Computed values

formula  space group  case  method  remark  result
CuAlTeS  No. 24  conduction electrons  r2SCAN + spin-orbit coupling  -  Seebeck coefficient S at T = 600 K and doping concentration 1e+18 cm⁻³ -412 μV/K; Seebeck coefficient S at T = 600 K and doping concentration 1e+19 cm⁻³ -222 μV/K; Seebeck coefficient S at T = 600 K and doping concentration 1e+20 cm⁻³ -80 μV/K
defect chalcopyrite zinc thiogallate  -  holes  HSE06 + spin-orbit coupling  -  Seebeck coefficient S at T = 900 K and doping concentration 1e+18 cm⁻³ 782 μV/K; Seebeck coefficient S at T = 900 K and doping concentration 1e+19 cm⁻³ 584 μV/K; Seebeck coefficient S at T = 900 K and doping concentration 1e+20 cm⁻³ 386 μV/K; Seebeck coefficient S at T = 900 K and doping concentration 1e+21 cm⁻³ 197 μV/K
MnGaIrO6  No. 15  at 600 kelvin  r2SCAN+U  -  median group velocity of heat-carrying phonons along the direction of highest thermal conductivity 2.6 km/s; median heat-carrier lifetime in the most thermally conductive direction 7.3 ps
Ru2Ge3  Pbcn  electrons  r2SCAN + spin-orbit coupling  The undoped crystal's own electrons and holes change the coefficient by 10 μV/K or more up to 10¹⁹ per cm³ at 600 K and up to 10²⁰ at 900 K, and the second set's often at heavier doping and lower temperature too. Those values, of which some even have their sign reversed, hang on the gap, and on giving electrons and holes the same relaxation time. In the DFT code and without spin-orbit coupling, HSE06 gives these bands a gap of 0.87 eV  peak relaxation-time-normalized power factor at 300 K 9.7 ×10¹⁰ W/(m K² s); peak relaxation-time-normalized power factor at 600 K 21 ×10¹⁰ W/(m K² s); peak relaxation-time-normalized power factor at 900 K 31 ×10¹⁰ W/(m K² s)